Computed values

Task: estimate the RPBE result for Mn on Fe's site at the 1/2⟨111⟩ screw dislocation in Fe [Im-3m] (Burgers vector 1/2⟨111⟩, line along ⟨111⟩, one defect per 7.4 Å of line) (remark: the guest's moment changes sign between sites or methods; functionals differ widely in iron).
Answer: Hirshfeld moment of Mn (in the bulk) 2.44 μB